{"formula": "melt-quenched amorphous InGaZnO4 (quench rate 270 K/ps)", "case": "In atom (with a share of the trapped electrons; neighbours O at 2.16, 2.19, 2.19, 2.25 and 2.55 Å; nearest metal Zn at 2.63 Å; 2.0 Å from the defect) at an O vacancy (charge 0; the missing O was bonded to 1 In, 1 Ga and 2 Zn; nearest metals Zn at 1.8 Å, Ga at 1.9 Å, In at 2.0 Å, Zn at 2.5 Å and Zn at 3.7 Å)", "xc": "LAK on r2SCAN geometries", "remark": "such values missed their lab check, which had only other elements; a learned potential made the glass", "indium-115 quadrupolar coupling C_Q [MHz]": -183, "quadrupolar asymmetry": 0.88}